Simulation summary

Formula  Space group  Case  Functional  Remark  Result
freestanding (110)-oriented nonpolar Pbcn HfO$_2$ thin film with a thickness of 4 cation layers  -  reference cell for hkl: 4.9 × 5.7 × 5.2 Å, adsorbate loading per face: 2 H$_2$O per 39 Å²  r2SCAN+rVV10  not checked against measurements  cation layer 1–2 spacing change vs. bulk (layer 1 at surface, avg. of both sides) 0.0 %; cation layer 2–3 spacing change vs. bulk (layer 1 at surface, avg. of both sides) 0.1 %
the reaction HF* → F* + H* on Mo(110) precovered with 10.7 F per nm²  -  1.12 nm² cell  RPBE//rev-vdW-DF2  the layer has a lower arrangement that the search missed; the layer rearranges into a higher form than its reference, and a lower one may exist  change in transition-state energy from the clean surface, with both energies relative to the gas 0.29 eV
atomic boron adsorbed on the Al–Ni-terminated (110) surface of NiAl  -  most favorable site, 1.4 B atoms nm⁻²  rev-vdW-DF2  this method missed its lab check on pure metals  energy change on dissociating gaseous BH$_3$ into one B adatom and 3/2 H$_2$(g) (negative if energy is released) -0.35 eV
electron-impact ion-pair formation from gas-phase CH$_2$FI giving CH$_2$I⁺ and F⁻  -  -  PBE0-D3(BJ)//ωB97X-D3(BJ)  not checked against measurements  minimum energy thermochemically required for the reaction at 0 K 9.75 eV
a-SiO$_2$ with 4.1 OH/nm²  -  etch step (*O)2SiF(OH) + HF(g) → (*O)SiF2(OH) + *OH (HF breaking the Si-O back bond), initial bond lengths at one Si site: Si–F 1.59 Å, Si–O 1.59, 1.61, 1.63 Å, cell area 1.45 nm²  transition-state theory on r2SCAN+rVV10  this method missed its lab check on barriers; a higher saddle may lie on the way; one patch of a glass that a learned potential made; one site of one small amorphous model; the reference surface relaxed to a lower form; the surface is metastable, as it has a lower form  log10 of the rate per empty site in s⁻¹ for gas-phase reactant at 1 Torr crossing the barrier at 250 °C -0.7; log10 of the rate per empty site in s⁻¹ for gas-phase reactant at 1 Torr crossing the barrier at 600 °C 0.6; log10 of the surface reaction rate constant in s⁻¹ at 25 °C, from the adsorbed state -5.6; log10 of the surface reaction rate constant in s⁻¹ at 250 °C, from the adsorbed state 2.0; log10 of the surface reaction rate constant in s⁻¹ at 600 °C, from the adsorbed state 6.1
an isolated pair of neutral Zr and Re atoms  -  lowest electronic state found, head-on collision, by centre-of-mass energy  scalar-relativistic MP2  not checked against measurements; lacks spin-orbit coupling, which matters here  minimum internuclear distance at a collision energy of 100 eV 1.152 Å
fluorinated β-Ga2O3(010), with 11.6 F per nm²  -  reaction Ga* + F* + Hacac(g) → Ga(acac)* + HF(g) at a top Ga atom (originally bonded to 3 F and 2 O), 1.37 nm² cell  HSE06-D3(BJ)//r2SCAN+rVV10  not checked against measurements; the surface is metastable, as it has a lower form  reaction energy of the ligand's uptake -1.08 eV
indium arsenide (InAs)  P6$_3$mc  γ-line for a rigid shift of 1/3[1$\bar{1}$00] on the (0001) plane, cut through the narrowly spaced double layer, i.e. the glide set  HSE06 on r2SCAN geometries  not checked against measurements; the cell has little or no gap  γ$_{us}$ (normal relaxation only) 1043 mJ/m²; generalized stacking fault energy (GSFE) at the end of the slip path, relaxed only normal to the fault plane -12.6 mJ/m²
1L-SnS (SnS-type)  -  zigzag strain: +2%, armchair axis: fixed, ions relaxed, initial structure: polar  LDA  not checked against measurements; the polar form has no barrier to reversal; another form is lower than the polar one  VBM relative to the vacuum level above -4.647 eV; CBM vs. vacuum (top surface) -3.513 eV
IGZO (InGaZnO$_4$)  P2/m  complex of Hf at the In position and the In vacancy, Ga and Zn ordered in rows, charge -1, spin 1/2, on the In site with 6 O at a mean 2.19 Å and the In site with 6 O at a mean 2.19 Å, about C1 symmetry, nucleus: In with 6 O at 2.09 to 2.27 Å, 2.23 Å from the atom with the most spin  PBEsol on HSE06 geometries  the isotropic part lacks core polarization  A$_{iso}$(¹¹⁵In) -83.9 MHz; anisotropic ¹¹⁵In hyperfine interaction constant b (A∥ = a + 2b) -1.69 MHz
gaseous InMeBr  -  name: bromo(methyl)indium  binary-encounter-Bethe (BEB) theory on Hartree-Fock orbitals with an ωB97M-V threshold  not checked against measurements  total ionization cross section at an incident electron energy of 50 eV 11.1 Å²; total ionization cross section at an incident electron energy of 70 eV 11.3 Å²; total ionization cross section at an incident electron energy of 100 eV 10.8 Å²; total ionization cross section at an incident electron energy of 200 eV 8.43 Å²; total ionization cross section at an incident electron energy of 500 eV 4.97 Å²; total ionization cross section at an incident electron energy of 1000 eV 3.03 Å²
gas-phase dissociative electron attachment e⁻ + SiEt(OMe) → SiEt⁻ + OCH3  -  -  B2GP-PLYP-D3(BJ)//ωB97X-D3(BJ)  not checked against measurements  minimum energy thermochemically required for the reaction at 0 K 3.87 eV
gas-phase ion-pair formation e⁻ + Ru(allyl)(CO)2 → Ru(allyl)(CO)⁻ + CO⁺ + e⁻  -  -  PBE0-D3(BJ)//ωB97X-D3(BJ)  not checked against measurements; a ground state's spin is unsure  minimum energy thermochemically required for the reaction at 0 K 15.22 eV
protonolysis channel of the gas-phase TaCl$_5$ + HN(CH$_3$)$_2$ reaction leading to Ta(N(CH$_3$)$_2$)Cl$_4$ + HCl  -  -  r2SCAN-D4//ωB97X-D3(BJ)  the same calculation in ωB97M-V missed its lab check on transition metals' reaction enthalpies  heat of reaction ΔH at 298 K 8.7 kJ/mol
B1-phase AlN with Mg occupying 12.5% and Ti occupying 12.5% of cation sites  -  relaxed lattice parameters and positions (zero stress), one Al$_{36}$Mg$_6$Ti$_6$N$_{48}$ SQS, no configurational averaging  r2SCAN  not checked against measurements  a-axis lattice parameter 4.103 Å
Si$_{36}$N$_{22}$C$_{28}$H$_{54}$ model of a-SiCN:H at 39 at% H  -  reaction Si-CH3 + H2O → Si-OH + CH4 of one molecule with one Si-CH3 bond, single site chosen for a low-energy product: bond length 1.85 Å, Si under attack with 2 N and 2 C neighbors, departing C with 3 H and 1 Si neighbors and angles to the bond of 108°, 110° and 114°  transition-state theory on r2SCAN+rVV10  not checked against measurements; the glass is a bond-switching model; may be several orders of magnitude too high; no tunnelling or back reaction  intrinsic rate constant at 25 °C with the molecule in place at the bond (log10 of the value in s⁻¹) -36.7; log10 per-bond rate (s⁻¹, equilibrated with 1 bar of gas, 25 °C) -37.1